Calculated properties

crystal, space group, case, method, remark, "classical e⁻ capture barrier (CCD curve crossing, q_initial = 0) [eV]", Marcus barrier for conduction-band electron capture by the 0 charge state [eV]
BN, "F-43m, No. 216", "Cr_B, spin magnetic moments of 3 and 4 μB in charge states 0 and -1, respectively", hybrid DFT (HSE06), "such barriers missed their lab check, and real ones can be far lower", 0.48, 0.41